Simulation summary

Compound	Case	Theory	Remark	Result
missing oxygen atom in amorphous Ga-Zn oxide with an Ga-to-Zn atomic ratio of 1:1	simulation cell of 162 atoms, sample ID 7	HSE06 (relaxed in HSE06)	a learned potential made the glass; not checked against measurements	long-range diffusion barrier relative to the most stable site, q = +2 1.82 eV
an O vacancy in amorphous In-Ga-Zn oxide (In:Ga:Zn = 2:1:1)	171-atom sample no. 7	DD-PBE0	a learned potential made the glass; not checked against measurements; corrected for the glass's own relaxation	long-range diffusion barrier relative to the most stable site, q = +2 1.27 eV
missing oxygen atom in amorphous Ga-Zn oxide with an Ga-to-Zn atomic ratio of 1:5	simulation cell of 150 atoms, sample ID 4	DFT-HSE06	a learned potential made the glass; not checked against measurements	long-range diffusion barrier relative to the most stable site, q = +2 1.49 eV
H interstitial in an amorphous In-Ga mixed oxide (In:Ga = 3:1 by moles of metal)	simulation cell of 180 atoms, sample ID 4	HISS	a learned potential made the glass; the activation energy is too high, to judge by measurements; the highest saddle's energy is only estimated	long-range diffusion barrier relative to the most stable site, q = +1 1.16 eV
H interstitial in an amorphous In-Ga mixed oxide (In:Ga = 1:1 by moles of metal)	simulation cell of 180 atoms, sample ID 5	DFT-HSE06	a learned potential made the glass; the activation energy is too high, to judge by measurements	long-range diffusion barrier relative to the most stable site, q = +1 1.45 eV
interstitial hydrogen in amorphous InGaZnO4 quenched at 270 K/ps	simulation cell of 168 atoms, sample ID 3	HISS	a learned potential made the glass; the activation energy is too high, to judge by measurements	long-range diffusion barrier relative to the most stable site, q = +1 1.74 eV
an O vacancy in amorphous In-Ga-Zn oxide (In:Ga:Zn = 1:2:1)	171-atom sample no. 4	DFT-r2SCAN	a learned potential made the glass; not checked against measurements; corrected for the glass's own relaxation	long-range diffusion barrier relative to the most stable site, q = +2 1.82 eV
H interstitial in an amorphous In-Zn mixed oxide (In:Zn = 5:1 by moles of metal)	simulation cell of 174 atoms, sample ID 7	HSE06 (relaxed in HSE06)	a learned potential made the glass; the activation energy is too high, to judge by measurements	long-range diffusion barrier relative to the most stable site, q = +1 1.34 eV
H interstitial in amorphous In-Ga-Zn-O (In:Ga:Zn = 3:2:1)	simulation cell of 174 atoms, sample ID 8	DFT-r2SCAN	a learned potential made the glass; the activation energy is too high, to judge by measurements	long-range diffusion barrier relative to the most stable site, q = +1 1.09 eV
interstitial H in amorphous In-Ga-Zn oxide (In:Ga:Zn = 10:1:1)	177-atom sample no. 1	DFT-HSE06	a learned potential made the glass; the activation energy is too high, to judge by measurements	long-range diffusion barrier relative to the most stable site, q = +1 1.73 eV
vacant O site in amorphous In–Ga–Zn oxide (In:Ga:Zn = 1:4:1)	simulation cell of 174 atoms, sample ID 5	HISS	a learned potential made the glass; not checked against measurements; the highest saddle's energy is only estimated	long-range diffusion barrier relative to the most stable site, q = +2 1.91 eV
vacant O site in amorphous In–Ga–Zn oxide (In:Ga:Zn = 3:1:2)	simulation cell of 168 atoms, sample ID 5	DFT-HSE06	a learned potential made the glass; not checked against measurements; the highest saddle's energy is only estimated	long-range diffusion barrier relative to the most stable site, q = +2 1.06 eV
vacant O site in amorphous In–Ga–Zn oxide (In:Ga:Zn = 4:2:3)	simulation cell of 168 atoms, sample ID 5	HSE06 (relaxed in HSE06)	a learned potential made the glass; not checked against measurements	long-range diffusion barrier relative to the most stable site, q = +2 1.59 eV
H interstitial in an amorphous Ga-Zn mixed oxide (Ga:Zn = 1:2 by moles of metal)	simulation cell of 156 atoms, sample ID 6	DFT-HSE06	a learned potential made the glass; the activation energy is too high, to judge by measurements; a lower path may be missing	long-range diffusion barrier relative to the most stable site, q = +1 1.36 eV
interstitial H in amorphous In-Zn oxide (In:Zn = 1:1)	162-atom sample no. 6	HSE06 (relaxed in HSE06)	a learned potential made the glass; the activation energy is too high, to judge by measurements; the highest saddle's energy is only estimated	long-range diffusion barrier relative to the most stable site, q = +1 1.18 eV
vacant O site in amorphous In–Ga–Zn oxide (In:Ga:Zn = 1:3:6)	simulation cell of 154 atoms, sample ID 3	DD-PBE0	a learned potential made the glass; not checked against measurements; the highest saddle's energy is only estimated	long-range diffusion barrier relative to the most stable site, q = +2 1.55 eV
missing oxygen atom in amorphous Ga-Zn oxide with an Ga-to-Zn atomic ratio of 2:1	simulation cell of 168 atoms, sample ID 2	HSE06 (relaxed in HSE06)	a learned potential made the glass; not checked against measurements	long-range diffusion barrier relative to the most stable site, q = +2 1.70 eV
missing oxygen atom in amorphous In-Zn oxide with an In-to-Zn atomic ratio of 1:5	simulation cell of 150 atoms, sample ID 6	HSE06 (relaxed in HSE06)	a learned potential made the glass; not checked against measurements	long-range diffusion barrier relative to the most stable site, q = +2 1.15 eV
vacant O site in amorphous In–Ga–Zn oxide (In:Ga:Zn = 5:1:3)	mean of the samples	DD-PBE0	a learned potential made the glass; not checked against measurements	long-range diffusion barrier relative to the most stable site, q = +2 1.42 eV
vacant O site in amorphous In–Ga–Zn oxide (In:Ga:Zn = 3:1:1)	simulation cell of 168 atoms, sample ID 3	HISS	a learned potential made the glass; not checked against measurements; the highest saddle's energy is only estimated	long-range diffusion barrier relative to the most stable site, q = +2 1.66 eV
V_O in a-In2O3	simulation cell of 180 atoms, sample ID 6	DD-PBE0	a learned potential made the glass; not checked against measurements; the highest saddle's energy is only estimated; corrected for the glass's own relaxation	long-range diffusion barrier relative to the most stable site, q = +2 1.13 eV
vacant O site in amorphous In–Ga–Zn oxide (In:Ga:Zn = 1:1:4)	mean of the samples	DFT-HSE06	a learned potential made the glass; not checked against measurements	long-range diffusion barrier relative to the most stable site, q = +2 1.58 eV
H interstitial in amorphous In-Ga-Zn-O (In:Ga:Zn = 5:1:6)	simulation cell of 162 atoms, sample ID 5	DD-PBE0	a learned potential made the glass; the activation energy is too high, to judge by measurements	long-range diffusion barrier relative to the most stable site, q = +1 1.08 eV
interstitial H in amorphous In-Ga-Zn oxide (In:Ga:Zn = 2:3:1)	174-atom sample no. 2	DD-PBE0	a learned potential made the glass; the activation energy is too high, to judge by measurements	long-range diffusion barrier relative to the most stable site, q = +1 1.48 eV